elpasolite Cs2KGaF6 | GGA-PBE | mass per unit volume 4.22 g/cm³ | energy relative to competing phases -35 meV per atom | cohesive energy 4.00 eV/atom
K3Ag3P2 (space group R-3m, rhombohedral) | r²SCAN | mass per unit volume 3.95 g/cm³ | energy relative to competing phases -42 meV per atom | cohesive energy 2.65 eV/atom
CsCoSnO4 (space group Pmmn, orthorhombic) | r2SCAN+rVV10 | mass per unit volume 5.71 g/cm³ | energy relative to competing phases 7 meV per atom | cohesive energy 4.65 eV/atom
HfPd2Cd (space group Fm-3m, cubic) | r²SCAN | mass per unit volume 12.09 g/cm³ | cohesive energy 4.53 eV/atom | density of states at the Fermi energy 0.51 per eV per atom
Li2LaGaS4 (space group I-42m, tetragonal) | r²SCAN | mass per unit volume 3.63 g/cm³ | cohesive energy 4.36 eV/atom
CrTc2O8 (space group C2/m, monoclinic) | r2SCAN+rVV10 | mass per unit volume 4.23 g/cm³ | cohesive energy 5.28 eV/atom | density of states at the Fermi energy 0.224 per eV per atom
Sr4As2O (space group I4/mmm, tetragonal) | r²SCAN | mass per unit volume 4.46 g/cm³ | energy relative to competing phases -51 meV per atom | cohesive energy 4.10 eV/atom
K2ZnPdF6 (space group P4/mmm, tetragonal) | r²SCAN | mass per unit volume 4.18 g/cm³ | energy relative to competing phases 3 meV per atom | cohesive energy 3.72 eV/atom
K2AuAs (space group Cmcm, orthorhombic) | r²SCAN | mass per unit volume 4.93 g/cm³ | energy relative to competing phases -56 meV per atom | cohesive energy 2.63 eV/atom
Na3Co3Ge2O10 (space group Cm, monoclinic), non-spin-polarized | r²SCAN | mass per unit volume 4.78 g/cm³ | cohesive energy 4.71 eV/atom
Au3In (space group P63/mmc), no spin | r²SCAN | mass per unit volume 15.85 g/cm³ | cohesive energy 3.30 eV/atom | density of states at the Fermi energy 0.33 per eV per atom
CsFeO2 (space group Cmce) | GGA-PBE | mass per unit volume 4.53 g/cm³ | energy relative to competing phases -142 meV per atom | cohesive energy 4.47 eV/atom
K6NiCrS6 (space group Cm, monoclinic) | r²SCAN | mass per unit volume 2.27 g/cm³ | energy relative to competing phases 18 meV per atom | cohesive energy 3.37 eV/atom
BaFe2(PO4)2 (space group P1, triclinic) | r2SCAN+U | mass per unit volume 4.51 g/cm³
Tl4Ca3O9 (space group C2/m, monoclinic) | r²SCAN | mass per unit volume 8.05 g/cm³ | cohesive energy 4.22 eV/atom
Cd3AsBr3 (space group P-4m2, tetragonal) | r²SCAN | mass per unit volume 4.96 g/cm³ | energy relative to competing phases 100 meV per atom | cohesive energy 2.09 eV/atom | density of states at the Fermi energy 0.02 per eV per atom
CaPdPb (space group P-62m, hexagonal) | GGA-PBE | mass per unit volume 8.16 g/cm³ | energy relative to competing phases -38 meV per atom | cohesive energy 3.47 eV/atom | density of states at the Fermi energy 0.50 per eV per atom
Na3Au7Ga5 (space group C2, monoclinic), non-spin-polarized | r²SCAN | mass per unit volume 9.89 g/cm³ | cohesive energy 3.07 eV/atom | density of states at the Fermi energy 0.262 per eV per atom
Ti4Al3C2 (space group P3m1, trigonal) | r²SCAN | mass per unit volume 3.84 g/cm³ | energy relative to competing phases 155 meV per atom | cohesive energy 5.56 eV/atom | density of states at the Fermi energy 0.53 per eV per atom
KFeS2 (space group I-42d, tetragonal) | r²SCAN | mass per unit volume 2.60 g/cm³ | energy relative to competing phases 58 meV per atom | cohesive energy 3.84 eV/atom [measured: KFeS2 (C2/c): density = 2.563 g/cm³]
Pm2Bi4O9 (space group C2/m) | r²SCAN | mass per unit volume 9.13 g/cm³
Heusler GdAu2In | r²SCAN | mass per unit volume 12.92 g/cm³ | energy relative to competing phases -31 meV per atom | cohesive energy 4.06 eV/atom | density of states at the Fermi energy 0.41 per eV per atom
Cs2CoH7 (space group Imm2, orthorhombic) | r²SCAN | mass per unit volume 3.12 g/cm³ | energy relative to competing phases -24 meV per atom | cohesive energy 2.46 eV/atom
TaBS4 (space group I41/amd, tetragonal) | rev-vdW-DF2 | mass per unit volume 5.11 g/cm³ | energy relative to competing phases 116 meV per atom
Eu2O2I (space group I4/mmm, tetragonal) | GGA-PBE | mass per unit volume 6.59 g/cm³ | cohesive energy 4.94 eV/atom | density of states at the Fermi energy 2.10 per eV per atom
Si2H6Te (space group P-1, triclinic) | r2SCAN+rVV10 | mass per unit volume 2.28 g/cm³ | energy relative to competing phases 6 meV per atom | cohesive energy 2.92 eV/atom
6R-PbI2 | GGA-PBE | mass per unit volume 5.13 g/cm³ | energy relative to competing phases -674 meV per atom | cohesive energy 2.53 eV/atom [measured: PbI2 (P-3m1): cohesive energy = 139.7 kcal/mol; PbI2 (hexagonal (brucite type), P-3m1): density = 6.16 g/cm³]
K2CuRhCl6 (space group Fm-3m, cubic) | r2SCAN+rVV10 | mass per unit volume 3.43 g/cm³ | energy relative to competing phases 10 meV per atom | cohesive energy 3.40 eV/atom
LiBr (space group R-3m) | r2SCAN+D4 | mass per unit volume 2.84 g/cm³ [measured: LiBr (cubic, Fm-3m): density = 3.46 g/cm³ (298 K)]
RbZnSb (space group P4/nmm, tetragonal) | r2SCAN+rVV10 | mass per unit volume 4.98 g/cm³ | energy relative to competing phases 50 meV per atom | cohesive energy 2.21 eV/atom | density of states at the Fermi energy 0.14 per eV per atom
TlSbO3 (space group R-3, rhombohedral) | rev-vdW-DF2 | mass per unit volume 6.86 g/cm³
Mn4Pt9Au3 (space group Pm-3m, cubic) | r²SCAN | mass per unit volume 17.29 g/cm³ | energy relative to competing phases 22 meV per atom | cohesive energy 5.09 eV/atom | density of states at the Fermi energy 0.55 per eV per atom